Computed values

## tetragonal Ga₂Pd₅Zr in I4/mmm, No. 139
r2SCAN results
nearest neighbours (Pd–Ga): 2.60 Å
nearest neighbours (Pd–Pd): 2.85 Å
nearest neighbours (Zr–Pd): 2.85 Å

## triclinic Sn₂CrF₆ in P1̄, No. 2
r²SCAN+U+rVV10 results
mean electron mass: 1.30 m_e